DFT results

1. ordered Sc0.5Al0.25In0.25N [P2/m]: LDA (remark: doubtful: it includes the strain energy of another functional's geometry) mixing energy relative to Sc3InN4 and Al3InN4 in the R-3m structure 50.88 meV/atom